Simulation summary

crystal & space group & case & functional & result \\
\hline
CaCdZn2O4 & Amm2 & - & GGA-PBEsol & distance from zinc to the furthest atom in its first coordination sphere 2.013 Å \\
Zn2GeSiN4 & #7 & biaxial ε∥ = -0.5%, (100) plane & GGA-PBE & distance from zinc to the furthest atom in its first coordination sphere 2.098 Å; strain component in the direction normal to (100) 0.230 % \\
MgCd3Zn2O6 & #8 & biaxial ε∥ = +0.8%, (001) plane & GGA-PBE & distance from zinc to the furthest atom in its first coordination sphere 2.045 Å; strain component in the direction normal to (001) -1.102 % \\
Mg4CdZnO6 & P2/m & at 4 GPa & GGA-PBEsol & distance from zinc to the furthest atom in its first coordination sphere 2.206 Å; volumetric strain -2.350 % \\
Mg5ZnO6 & #65 & pressure: 2.5 GPa & GGA-PBEsol & distance from zinc to the furthest atom in its first coordination sphere 2.131 Å; volumetric strain -1.459 % \\
ordered Mg0.75Zn0.25O & #65 & +1% strain applied along the [100] axis & GGA-PBE & distance from zinc to the furthest atom in its first coordination sphere 2.176 Å; average lateral strain -0.227 % \\
MgZnSnO4 & #74 & - & GGA-PBEsol & distance from zinc to the furthest atom in its first coordination sphere 2.106 Å \\
CdZn3 & Pmm2 & -1.6% uniaxial strain along [010] & GGA-PBE & distance from zinc to the furthest atom in its first coordination sphere 3.426 Å; average lateral strain 0.784 % \\
ZnGeN2 & P21/c & +1.5% biaxial strain in the (001) plane & GGA-PBEsol & distance from zinc to the furthest atom in its first coordination sphere 2.085 Å; strain component in the direction normal to (001) -1.053 % \\
ZnSiO3 & #44 & +1.2% strain applied along the [100] axis & GGA-PBEsol & distance from zinc to the furthest atom in its first coordination sphere 2.024 Å; average lateral strain -0.260 % \\
ordered Mg0.5Zn0.5O & #6 & biaxial ε∥ = -1%, (010) plane & GGA-PBEsol & distance from zinc to the furthest atom in its first coordination sphere 1.999 Å; strain component in the direction normal to (010) 1.106 % \\
MgZn5O6 & #8 & biaxial ε∥ = -1.2%, (001) plane & GGA-PBE & distance from zinc to the furthest atom in its first coordination sphere 2.008 Å; strain component in the direction normal to (001) 1.131 % \\
MgZn6O7 & C2/m & -2.4% uniaxial strain along [010] & GGA-PBEsol & distance from zinc to the furthest atom in its first coordination sphere 2.172 Å; average lateral strain 0.759 % \\
MgCd2Zn3O6 & C222 & -1% biaxial strain in the (010) plane & GGA-PBE & distance from zinc to the furthest atom in its first coordination sphere 2.026 Å; strain component in the direction normal to (010) 1.517 % \\
Zn3S2Se & #9 & -2.4% strain applied along the [100] axis & LDA & distance from zinc to the furthest atom in its first coordination sphere 2.394 Å; average lateral strain 0.751 % \\
CdZn3O4 & Amm2 & - & GGA-PBE & distance from zinc to the furthest atom in its first coordination sphere 2.062 Å \\